scalar-relativistic PBE0 run on isolated neutral Rb–Sn atom pair, lowest electronic state found, relative to the separate atoms (remark: not checked against measurements) finished: pair interaction energy at an interatomic distance of 2.2 Å = 2.991 eV, pair interaction energy at an interatomic distance of 2.4 Å = 1.126 eV, pair interaction energy at an interatomic distance of 2.6 Å = -0.130 eV, pair interaction energy at an interatomic distance of 2.8 Å = -0.845 eV
scalar-relativistic CCSD(T) run on an isolated pair of neutral Tc and Pt atoms, lowest electronic state found, relative to the separate atoms (remark: not checked against measurements; lacks spin-orbit coupling, which matters here; less sure, as one determinant describes the pair poorly) finished: pair interaction energy at an interatomic distance of 1.1 Å = 151.7 eV, pair interaction energy at an interatomic distance of 2 Å = -2.025 eV, pair interaction energy at an interatomic distance of 2.2 Å = -3.304 eV
scalar-relativistic PBE0 run on an isolated pair of neutral Ar and Re atoms, lowest electronic state found, relative to the separate atoms (remark: not checked against measurements) finished: pair interaction energy at an interatomic distance of 0.7 Å = 597.0 eV, pair interaction energy at an interatomic distance of 0.8 Å = 362.6 eV, pair interaction energy at an interatomic distance of 0.9 Å = 224.2 eV
scalar-relativistic CCSD(T) run on an isolated pair of neutral N and Ti atoms, lowest electronic state found, relative to the separate atoms (remark: not checked against measurements) finished: pair interaction energy at an interatomic distance of 1.4 Å = -3.724 eV
scalar-relativistic MP2 run on isolated neutral Zn–Ir atom pair, lowest electronic state found, relative to the separate atoms (remark: not checked against measurements; lacks spin-orbit coupling, which matters here; less sure, as one determinant describes the pair poorly) finished: pair interaction energy at an interatomic distance of 1.3 Å = 41.84 eV, pair interaction energy at an interatomic distance of 1.6 Å = 9.513 eV, pair interaction energy at an interatomic distance of 1.8 Å = 2.366 eV
scalar-relativistic ωB97M-V run on isolated neutral Na–Fe atom pair, lowest electronic state found, relative to the separate atoms (remark: not checked against measurements) finished: pair interaction energy at an interatomic distance of 0.45 Å = 786.7 eV, pair interaction energy at an interatomic distance of 0.5 Å = 570.1 eV, pair interaction energy at an interatomic distance of 0.6 Å = 323.4 eV, pair interaction energy at an interatomic distance of 0.7 Å = 199.3 eV, pair interaction energy at an interatomic distance of 0.8 Å = 128.2 eV, pair interaction energy at an interatomic distance of 0.9 Å = 82.19 eV
scalar-relativistic PBE0 run on isolated neutral Sn–Re atom pair, lowest electronic state found, relative to the separate atoms (remark: not checked against measurements; lacks spin-orbit coupling, which matters here) finished: pair interaction energy at an interatomic distance of 1.1 Å = 185.6 eV, pair interaction energy at an interatomic distance of 1.2 Å = 121.3 eV, pair interaction energy at an interatomic distance of 1.3 Å = 79.86 eV, pair interaction energy at an interatomic distance of 1.4 Å = 52.98 eV, pair interaction energy at an interatomic distance of 1.5 Å = 34.89 eV, pair interaction energy at an interatomic distance of 1.6 Å = 22.53 eV
scalar-relativistic LDA run on isolated neutral Ca–Sr atom pair, lowest electronic state found, relative to the separate atoms (remark: not checked against measurements) finished: pair interaction energy at an interatomic distance of 2 Å = 4.788 eV, pair interaction energy at an interatomic distance of 2.2 Å = 2.914 eV, pair interaction energy at an interatomic distance of 2.4 Å = 1.967 eV, pair interaction energy at an interatomic distance of 2.6 Å = 1.446 eV, pair interaction energy at an interatomic distance of 2.8 Å = 1.084 eV, pair interaction energy at an interatomic distance of 3 Å = 0.701 eV
scalar-relativistic LDA run on an isolated pair of neutral La and Ir atoms, lowest electronic state found, relative to the separate atoms (remark: not checked against measurements; lacks spin-orbit coupling, which matters here) finished: pair interaction energy at an interatomic distance of 1.1 Å = 188.7 eV, pair interaction energy at an interatomic distance of 1.2 Å = 113.1 eV, pair interaction energy at an interatomic distance of 1.3 Å = 66.21 eV, pair interaction energy at an interatomic distance of 1.4 Å = 36.89 eV, pair interaction energy at an interatomic distance of 1.5 Å = 18.40 eV, pair interaction energy at an interatomic distance of 1.6 Å = 6.743 eV
scalar-relativistic MP2 run on an isolated pair of neutral V and Ru atoms, lowest electronic state found, relative to the separate atoms (remark: not checked against measurements; less sure, as one determinant describes the pair poorly) finished: pair interaction energy at an interatomic distance of 1.8 Å = -3.761 eV
scalar-relativistic PBE0 run on an isolated pair of neutral Ge and La atoms, lowest electronic state found, relative to the separate atoms (remark: not checked against measurements) finished: pair interaction energy at an interatomic distance of 2.2 Å = -1.796 eV, pair interaction energy at an interatomic distance of 2.4 Å = -2.572 eV
scalar-relativistic Hartree-Fock run on isolated neutral Al–Hf atom pair, lowest electronic state found, relative to the separate atoms (remark: not checked against measurements; lacks spin-orbit coupling, which matters here) finished: pair interaction energy at an interatomic distance of 1.5 Å = 16.43 eV, pair interaction energy at an interatomic distance of 1.6 Å = 11.53 eV, pair interaction energy at an interatomic distance of 1.8 Å = 5.846 eV, pair interaction energy at an interatomic distance of 2 Å = 2.506 eV, pair interaction energy at an interatomic distance of 2.2 Å = 0.674 eV, pair interaction energy at an interatomic distance of 2.4 Å = -0.339 eV
scalar-relativistic ωB97M-V run on isolated neutral Mg–Ni atom pair, lowest electronic state found, relative to the separate atoms (remark: not checked against measurements) finished: pair interaction energy at an interatomic distance of 1.6 Å = 3.688 eV, pair interaction energy at an interatomic distance of 1.8 Å = 1.495 eV, pair interaction energy at an interatomic distance of 2 Å = 0.166 eV, pair interaction energy at an interatomic distance of 2.2 Å = -0.419 eV
scalar-relativistic PBE0 run on an isolated pair of neutral Rb and Tc atoms, lowest electronic state found, relative to the separate atoms (remark: not checked against measurements) finished: pair interaction energy at an interatomic distance of 1.4 Å = 34.66 eV, pair interaction energy at an interatomic distance of 1.5 Å = 22.69 eV, pair interaction energy at an interatomic distance of 1.6 Å = 14.62 eV, pair interaction energy at an interatomic distance of 1.8 Å = 5.888 eV, pair interaction energy at an interatomic distance of 2 Å = 2.461 eV, pair interaction energy at an interatomic distance of 2.2 Å = 1.147 eV
scalar-relativistic PBE0 run on isolated neutral O–Se atom pair, lowest electronic state found, relative to the separate atoms (remark: not checked against measurements) finished: pair interaction energy at an interatomic distance of 0.45 Å = 763.1 eV, pair interaction energy at an interatomic distance of 0.5 Å = 560.1 eV, pair interaction energy at an interatomic distance of 0.6 Å = 321.1 eV, pair interaction energy at an interatomic distance of 0.7 Å = 193.6 eV, pair interaction energy at an interatomic distance of 0.8 Å = 114.2 eV, pair interaction energy at an interatomic distance of 0.9 Å = 64.37 eV
scalar-relativistic r2SCAN run on isolated neutral Ar–Ga atom pair, lowest electronic state found, relative to the separate atoms (remark: not checked against measurements) finished: pair interaction energy at an interatomic distance of 1.1 Å = 61.34 eV, pair interaction energy at an interatomic distance of 1.2 Å = 41.43 eV, pair interaction energy at an interatomic distance of 1.3 Å = 27.99 eV, pair interaction energy at an interatomic distance of 1.4 Å = 18.99 eV, pair interaction energy at an interatomic distance of 1.5 Å = 12.97 eV, pair interaction energy at an interatomic distance of 1.6 Å = 8.936 eV